First-principles data

According to GAM, PbFCl-type GdOCl (uniaxial strain ε = +3% along [001]) has a largest single-site spin moment (m_max) of 6.740 Bohr magnetons, a strain-induced change in total energy of 0.764 meV atom⁻¹ and a uniaxial stress (tension positive) of 0.633 GPa.
At the PET-OMat-S (machine-learned potential) level, In4B3P6Sb in R3m shows a lowest Γ-point phonon frequency excluding acoustic modes (imaginary reported as negative) of 32.52 cm-1.
According to PET-OMat-S (machine-learned potential), CsNaHgBi in R3m has an enthalpy of formation of -0.27 eV atom⁻¹.
At the PET-OMat-S (machine-learned potential) level, CrVTi3N5 in R3m shows a G_VRH of 142.0 GPa, a Young's modulus (Voigt–Reuss–Hill average) of 359.0 GPa, a single-crystal elastic constant C11 of 447.0 GPa, a single-crystal elastic constant C12 of 159.6 GPa, a single-crystal elastic constant C13 of 172.9 GPa and a single-crystal elastic constant C33 of 377.7 GPa.
At the TM level, SnZrHf2Te6S2 in P2/m shows a DOS near EF (about ±0.4 eV) of 0.281 states/eV per atom.
According to HSE06, NiRbCsH4 in I-4m2 (lattice fixed to that of CsRbPdH4) has a calculated minimum direct energy gap of 2.806 eV.
According to PET-MAD-S 1.6 (machine-learned potential), Ti4Zr2GeAs2 in Amm2 (+3% equibiaxial strain in (001)) has a V/N of 18.3 Å³ per atom.
At the LDA level, Hf5ZrGa2O2 in Amm2 (remark: doubtful: it includes the strain energy of another functional's geometry) shows an enthalpy of formation of -1.50 eV atom⁻¹.
According to r²SCAN+D3(BJ), Ta2MoS5Se in Cm (+1.5% shear strain between [100] and [010]) has a calculated bandgap of 0.00 eV.
At the PET-OMat-S+D3(BJ) (machine-learned potential) level, In3GaN4 in I-42m shows a bulk modulus B0 of 136 GPa.
At the GGA-PBEsol level, Ga7Ti3 in C2/m shows a mean bond length between the Ga site and its 12 nearest neighbours of 2.784 angstrom.
According to r²SCAN, Zn5PbS6 in P3m1 has an enthalpy of formation of -0.86 eV atom⁻¹.